First-principles data

With transition-state theory on ωB97M-V//r2SCAN+rVV10, we obtain for bis(N,N'-diisopropylacetamidinato)cobalt adsorbed on a-SiO2 with an OH site density of 4.1 sites/nm² (1.45 nm² of surface per supercell) (remark: not checked against measurements; one patch of a glass that a learned potential made; the slab has a lower form) a Arrhenius activation energy of molecular desorption (250 °C) of 1.49 eV, a log10 of the rate constant of molecular desorption in s⁻¹ (150 °C) of 3.4, a log10 of the rate constant of molecular desorption in s⁻¹ (250 °C) of 6.8, a log10 of the rate constant of molecular desorption in s⁻¹ (350 °C) of 9.0 and a log10 of the rate constant of molecular desorption in s⁻¹ (450 °C) of 10.7.

With rev-vdW-DF2//r2SCAN+rVV10, we obtain for the reaction HfCl4 → HfCl3* + Cl* at a full inhibitor layer of thiophene (bound by thiophene → C4H3S* + ½ H2; 4.7 per nm²), less one molecule per cell, on bare Cu(111) surface (1.48 nm² of surface per supercell) (remark: not checked against measurements; the inhibitors move aside, over an unknown barrier) a reaction energy (from the separated reactants to the adsorbed products) of -0.20 eV.

With transition-state theory on HSE06-D3(BJ)//r2SCAN+rVV10, we obtain for the reaction [C8H17O3P]H* + HfCp(NMe2)3 → [C8H17O3P]Hf(C5H5)(NMe2)2* + HNMe2 (HfCp(NMe2)3 = (cyclopentadienyl)tris(dimethylamido)hafnium) at a full inhibitor layer of octylphosphonic acid (bound by OctPO3H2 + OH* → PC8H17O3* + H* + H2O; 5.0 per nm²) on a-HfO2 with an OH site density of 6.7 sites/nm² (at a gas pressure of 10 Pa, in a 1.19 nm² simulation cell) (remark: not checked against measurements; from a constrained structure, not a true saddle; one patch of a glass that a learned potential made; the reference layer relaxed to a lower form; with estimated vibrations) a Arrhenius activation energy of the reaction from the adsorbed state (250 °C) of 7.89 eV, a log10 of the rate constant of the reaction from the adsorbed state in s⁻¹ (250 °C) of -67.9 and a log10 of the reaction probability per collision (250 °C) of -82.2.

Calculations on the reaction Ru(cymene)(chd) → Ru(cymene)* + chd* (Ru(cymene)(chd) = (1,3-cyclohexadiene)(p-cymene)ruthenium) on bare Co(0001) surface (at a gas pressure of 10 Pa, in a 1.47 nm² simulation cell) with transition-state theory on optB88-vdW//r2SCAN+rVV10 (remark: r2SCAN+rVV10 missed its lab check on sticking probabilities; a lower, reacted state exists) yield a Arrhenius activation energy of the reaction from the adsorbed state (250 °C) of 0.86 eV, a log10 of the rate constant of the reaction from the adsorbed state in s⁻¹ (250 °C) of 5.5, a log10 of the reverse rate constant in s⁻¹ (250 °C) of -9.9 and a log10 of the reaction probability per collision (250 °C) of -1.5.